Computed values

1. a-InGaZnO4 (cooling rate 3 K/ps), In atom (bonded to 6 O; 2.61 Å from the defect) at interstitial H (charge +1; as a hydroxyl; nearest metals In at 2.6 Å, Zn at 2.6 Å, In at 2.6 Å, Ga at 2.7 Å and Zn at 2.9 Å): LAK on r²SCAN geometries (remark: such values missed their lab check, which had only other elements; a learned potential made the glass; includes a lasting rearrangement of the glass) ¹¹⁵In quadrupolar coupling constant C_Q -180 MHz